DFT results

Mn2CoNi (Pmmm), ε_biax = -2% in the (001) plane
functional: DFT-PBEsol
lattice parameter a: 2.408 Å
cell parameter along the b axis: 3.453 Å
lattice parameter c: 4.978 Å
density ρ: 9.128 g/cm³
mean NN distance: 2.408 Å
shortest Mn–X distance (X in the first shell): 2.408 Å

SnPtS4 (P2/m), pressure: 4 GPa
functional: PBE+D3(BJ)
lowest q = 0 optical phonon frequency ν_opt (minus sign if imaginary): 105.1 1/cm

hexagonal Pt2Si, uniaxial strain ε = +3% along [1-100]
functional: DFT-PBE
density of states within about 0.2 eV of the Fermi energy: 0.196 states/eV per atom

Al3V3N8 (P-6)
functional: PET-OMat-S (machine-learned potential)
bulk modulus: 163 GPa

KAuO2 (Cmcm), uniaxial strain ε = -1% along [001]
functional: DFT-PBE
energy difference ΔE with respect to the unstrained lattice: 1.073 meV atom⁻¹
longitudinal stress in uniaxial tension (+) or compression (−): -1.563 GPa

ordered MgS0.8Se0.2 (I-4m2)
functional: DFT-r2SCAN
me*: 0.27 mₑ

Ag3Zn3Sn2 (Pmm2), at the lattice parameters of Ag3Cd3Sn2
functional: DFT-PBE
density of states within about 0.2 eV of the Fermi energy: 0.360 states/eV per atom

ScInN2 (P4/mmm), -0.5% uniaxial strain along [001]
functional: DFT-r2SCAN
energy difference ΔE with respect to the unstrained lattice: 0.274 meV atom⁻¹
longitudinal stress in uniaxial tension (+) or compression (−): -1.247 GPa